DFT results

With HSE06, we obtain for a (110)-oriented surface of orthorhombic Ag<sub>2</sub>FeSnSe<sub>4</sub> in Pmn2<sub>1</sub>, No. 31 (terminated by FeSe over Se, from the bulk band edges) an ionization energy of 5.7 eV.

Calculations on a (10-11)-oriented surface of rhombohedral La<sub>2</sub>PtAl<sub>6</sub>Si<sub>4</sub> in R-3m, No. 166 (terminated by La over Al) with r2SCAN yield a surface energy of 1.2 J/m².